Computed values

## silicon (100)-(2×1) surface passivated with one NH₂ and one H per dimer, NH₂ groups in a line on one side of the dimer row, reaction N-H* + SiH2Cl2 → N-SiH2Cl* + HCl (first ligand exchange), A = 1.18 nm² per surface cell
HSE06-D3(BJ)//r²SCAN+rVV10 results
remark: not checked against measurements
pre-reaction adsorption energy, negative when bound: -0.39 eV
reaction energy ΔE, separated reactants → separated products: 0.02 eV
reaction energy for the lowest-energy site found, between separated reactants and separated products: -0.06 eV
E(adsorbed products) − E(separated reactants), before desorption: -0.31 eV
energy required to desorb the gaseous product: 0.32 eV

## hydroxylated (101) face of α-cristobalite (SiO₂) bearing 4.9 Q³ silanols per nm², etch step (*O)2SiF2 + CH3F(g) → (*O)SiF3 + *OCH3 (CH3F breaking the Si-O back bond; once the site has reacted with 1 HF), simulation cell of 1.63 nm²
HSE06-D3(BJ)//r²SCAN+rVV10 results
remark: not checked against measurements
initial-state adsorption energy Ead (negative for binding): -0.42 eV
ΔE (separated reactants → product): -0.20 eV